First-principles data

gaseous C6F6⁺, doublet, cation of: hexafluorobenzene | ωB97X-D3(BJ) | least positive Hirshfeld charge on one F atom: 0.03 e | most positive Hirshfeld charge on one F atom: 0.07 e | least positive Hirshfeld charge on one C atom: 0.10 e | most positive Hirshfeld charge on one C atom: 0.18 e | lowest Hirshfeld spin population on one F atom: 0.01 | highest Hirshfeld spin population on one F atom: 0.10
gaseous C2F3I⁺, doublet, cation of: trifluoroiodoethylene | ωB97X-D3(BJ) | least positive Hirshfeld charge on one F atom: 0.04 e | most positive Hirshfeld charge on one F atom: 0.07 e | least positive Hirshfeld charge on one C atom: 0.07 e | most positive Hirshfeld charge on one C atom: 0.28 e | Hirshfeld charge on the I atom: 0.47 e | Hirshfeld spin population on each F atom: 0.07
gaseous C2F3⁺, triplet, cation of: trifluorovinyl radical | ωB97X-D3(BJ) (remark: a ground state's spin is unsure) | least positive Hirshfeld charge on one F atom: 0.11 e | most positive Hirshfeld charge on one F atom: 0.14 e | least positive Hirshfeld charge on one C atom: 0.30 e | most positive Hirshfeld charge on one C atom: 0.35 e | lowest Hirshfeld spin population on one F atom: 0.09 | highest Hirshfeld spin population on one F atom: 0.26